According to rev-vdW-DF2, CH₃OH* decomposition into CH₃* and OH* on the Rh(211) surface carrying 1.7 acac groups per nm² (1.78 nm² cell, acac: acetylacetonate) (remark: this method missed its lab check on clean surfaces' barriers; the clean surface's cell may differ in width) has a ΔETS relative to the clean surface (gas-phase reference for both) of 0.01 eV.

According to rev-vdW-DF2, the reaction H2* + I* → HI* + H* on Al-terminated Al3Ti(110) precovered with 6.4 I per nm² (1.4 nm² cell) (remark: this method missed its lab check on clean surfaces' barriers; the layer has a lower arrangement that the search missed; the surface itself rearranges; the clean surface was searched harder than the layer; a reactant or product has no intact minimum) has a ΔETS relative to the clean surface (gas-phase reference for both) of 0.35 eV.

At the optB88-vdW//rev-vdW-DF2 level, the reaction Co(acac)3* → Co(CH3C(O)CHC(CH2)O)(acac)2* + H* on Co/Si-terminated CoSi(100) precovered with 5.1 Cl per nm² (1.56 nm² cell, acac: acetylacetonate) (remark: the same calculation in rev-vdW-DF2 missed its lab check on clean surfaces' barriers; it binds differently on the clean surface) shows a ΔETS relative to the clean surface (gas-phase reference for both) of 2.31 eV.

At the rev-vdW-DF2 level, the reaction Mo((CH3)3CN)2Cl2* + B* → Mo((CH3)3CN)2Cl* + BCl* on Mo(110) precovered with 24.0 B per nm² (1.75 nm² cell) (remark: this method missed its lab check on clean surfaces' barriers; the barrier may be far too high, as the path may not begin at the reactant's lowest pose; the search may have missed a lower arrangement of the layer; the clean surface was searched harder than the layer; the clean surface's cell may differ in width) shows a ΔETS relative to the clean surface (gas-phase reference for both) of 2.99 eV.

According to rev-vdW-DF2, the dissociation of adsorbed (CH₃)₂NNH₂ into adsorbed N(CH₃)₂ and adsorbed NH₂ on Ru(0001) bearing 0.6 p-cymene molecules per nm² (1.59 nm² cell, cymene: p-cymene) (remark: this method missed its lab check on clean surfaces' barriers; the clean surface's cell may differ in width) has a ΔETS relative to the clean surface (gas-phase reference for both) of 0.28 eV.

According to r2SCAN+rVV10//rev-vdW-DF2, the bond-breaking step Ir(CH₂CHCH₂)(CO)₃* → Ir(CH₂CHCH)(CO)₃* + hydrogen adatom on iridium (211) with a preadsorbed CH₂CHCH₂ density of 2.2 nm⁻² (1.82 nm² cell) (remark: the same calculation in rev-vdW-DF2 missed its lab check on clean surfaces' barriers; it binds differently on the clean surface) has a ΔETS relative to the clean surface (gas-phase reference for both) of 0.33 eV.

At the optB88-vdW//rev-vdW-DF2 level, the elementary step MoO₂Br₂(ads) + Si(ads) → MoO₂Br(ads) + SiBr(ads) on Si-terminated tetragonal MoSi₂(112) at a precoverage of 16.9 Si nm⁻² (1.24 nm² cell) (remark: the same calculation in rev-vdW-DF2 missed its lab check on clean surfaces' barriers; the layer has a lower arrangement that the search missed; the surface itself rearranges; the clean surface was searched harder than the layer) shows a ΔETS relative to the clean surface (gas-phase reference for both) of -0.02 eV.

At the optB88-vdW//rev-vdW-DF2 level, the reaction H2* → 2 H* on Al/Sc-terminated Al3Sc(111) precovered with 4.3 N(CH3)2 per nm² (1.16 nm² cell) (remark: the same calculation in rev-vdW-DF2 missed its lab check on clean surfaces' barriers; it binds differently on the clean surface) shows a ΔETS relative to the clean surface (gas-phase reference for both) of 0.02 eV.

According to optB88-vdW//rev-vdW-DF2, Si₃H₈* ⟶ SiH₃SiHSiH₃* + H* on a 10.1 nm⁻² F-precovered, Si-terminated RhSi(011) surface (MnP type, b < a < c) (1.58 nm² cell) (remark: the same calculation in rev-vdW-DF2 missed its lab check on clean surfaces' barriers; the layer has a lower arrangement that the search missed; the surface itself rearranges; counts from the reactant's rearranged layer; the top may be too high, as its layer is in a higher form than the reactant's; may include a further rebuilding of the surface; the clean surface was searched harder than the layer; DFT didn't follow the whole path; it binds differently on the clean surface) has a ΔETS relative to the clean surface (gas-phase reference for both) of -0.50 eV.

At the optB88-vdW//rev-vdW-DF2 level, the reaction Al(CH3)2Cl* → Al(CH3)2* + Cl* on Al-terminated RuAl(100) precovered with 1.9 chd per nm² (1.61 nm² cell, chd: 1,3-cyclohexadiene) (remark: the same calculation in rev-vdW-DF2 missed its lab check on clean surfaces' barriers; the clean surface's cell may differ in width) shows a ΔETS relative to the clean surface (gas-phase reference for both) of -0.06 eV.

According to rev-vdW-DF2, the reaction HBr* → Br* + H* on Si-terminated Mo3Si(110) precovered with 7.4 Br per nm² (1.35 nm² cell) (remark: this method missed its lab check on clean surfaces' barriers; the layer rearranges into a higher form than its reference, and a lower one may exist; it binds differently on the clean surface) has a ΔETS relative to the clean surface (gas-phase reference for both) of 1.12 eV.

According to rev-vdW-DF2, WOF₄* + H* ⟶ WOF₃* + HF* over the Si-terminated tetragonal-phase WSi₂(112) slab precovered with 7.2 H atoms per nm² (1.24 nm² cell) (remark: this method missed its lab check on clean surfaces' barriers; it binds differently on the clean surface) has a ΔETS relative to the clean surface (gas-phase reference for both) of 0.15 eV.

At the RPBE//rev-vdW-DF2 level, the reaction Ni(CH2CHCH2)(Cp)* → Ni(CH2CHCH)(Cp)* + H* on Si-terminated NiSi2(111) precovered with 5.2 CH2CHCH2 per nm² (1.15 nm² cell) (remark: the layer has a lower arrangement that the search missed; the surface itself rearranges; counts from the reactant's rearranged layer; the top may be too high, as its layer is in a higher form than the reactant's; the search may have missed a lower arrangement of the layer; it binds differently on the clean surface) shows a ΔETS relative to the clean surface (gas-phase reference for both) of 2.40 eV.

According to r2SCAN+rVV10//rev-vdW-DF2, Si₃H₈(ads) → SiH₃SiHSiH₃(ads) + H(ads) over Cl-precovered (7.2 per nm²) Ru/Si-terminated RuSi(110) of the CsCl type (0.97 nm² cell) (remark: the same calculation in rev-vdW-DF2 missed its lab check on clean surfaces' barriers; the barrier may be too high, as the path starts above the reactants' lowest state; the surface itself rearranges; the clean surface was searched harder than the layer) has a ΔETS relative to the clean surface (gas-phase reference for both) of 2.39 eV.

At the r2SCAN+rVV10//rev-vdW-DF2 level, the dissociation of adsorbed Si₃H₈ into adsorbed SiH₃SiHSiH₃ and adsorbed H on the Si-terminated (011) surface of IrSi (b < a < c setting) precovered with 5.1 F per nm² (1.57 nm² cell) (remark: the same calculation in rev-vdW-DF2 missed its lab check on clean surfaces' barriers; the saddle is mainly another motion than the bond's breaking; the clean surface's value is doubtful) shows a ΔETS relative to the clean surface (gas-phase reference for both) of -0.27 eV.

At the r2SCAN+rVV10//rev-vdW-DF2 level, the reaction AlH3(N(CH3)3)* → AlH2(N(CH3)3)* + H* on Al-terminated θ-CuAl2(001) precovered with 0.5 iPr-amd per nm² (1.83 nm² cell, iPr-amd: N,N'-diisopropylacetamidinate) (remark: the same calculation in rev-vdW-DF2 missed its lab check on clean surfaces' barriers; the clean surface's cell may differ in width) shows a ΔETS relative to the clean surface (gas-phase reference for both) of 0.20 eV.

At the r2SCAN+rVV10//rev-vdW-DF2 level, the reaction AlH3(N(CH3)3)* → AlH3* + N(CH3)3* on Al/Co-terminated CoAl(110) precovered with 14.3 Al per nm² (0.91 nm² cell) (remark: the same calculation in rev-vdW-DF2 missed its lab check on clean surfaces' barriers; the clean surface was searched harder than the layer; the slab's lower magnetic state isn't used) shows a ΔETS relative to the clean surface (gas-phase reference for both) of 2.05 eV.

According to rev-vdW-DF2, the reaction Si3H8* → SiH3SiH2* + SiH3* on Si-terminated PtSi(011) (axes b < a < c) precovered with 15.8 Si per nm² (1.58 nm² cell) (remark: this method missed its lab check on clean surfaces' barriers; the search may have missed a lower arrangement of the layer; the clean surface was searched harder than the layer) has a ΔETS relative to the clean surface (gas-phase reference for both) of 0.34 eV.

At the r2SCAN+rVV10//rev-vdW-DF2 level, the reaction Ni(CH2CHCH2)2* → Ni(CH2CHCH2)(CH2CHCH)* + H* on Ni-terminated δ-Ni2Si(100) (axes b < a < c) precovered with 7.6 H per nm² (1.05 nm² cell) (remark: the same calculation in rev-vdW-DF2 missed its lab check on clean surfaces' barriers; the layer rearranges into a higher form than its reference, and a lower one may exist; it binds differently on the clean surface) shows a ΔETS relative to the clean surface (gas-phase reference for both) of 0.79 eV.

According to RPBE//rev-vdW-DF2, the reaction Ti(N(CH3)2)2Cl2* → Ti(N(CH3)2)2Cl* + Cl* on Si-terminated C54-TiSi2(111) precovered with 7.3 CH3 per nm² (1.36 nm² cell) (remark: the layer has a lower arrangement that the search missed; the surface itself rearranges; counts from the reactant's rearranged layer; the top may be too high, as its layer is in a higher form than the reactant's; may include a further rebuilding of the surface; it binds differently on the clean surface) has a ΔETS relative to the clean surface (gas-phase reference for both) of 1.81 eV.

At the rev-vdW-DF2 level, SiH₂I₂* dissociation to SiHI₂* + H* on the (111) face of Si-terminated CoSi₂ carrying 1.8 PF₃ per nm² (1.12 nm² cell) (remark: this method missed its lab check on clean surfaces' barriers; the clean surface's value is doubtful) shows a ΔETS relative to the clean surface (gas-phase reference for both) of 0.06 eV.

At the rev-vdW-DF2 level, the reaction Al(N(CH3)2)* → Al* + N(CH3)2* on Al/Rh-terminated RhAl(110) precovered with 5.9 P per nm² (1.01 nm² cell) (remark: this method missed its lab check on clean surfaces' barriers; the barrier may be too high, as the path starts above the reactants' lowest state; the surface itself rearranges) shows a ΔETS relative to the clean surface (gas-phase reference for both) of -0.24 eV.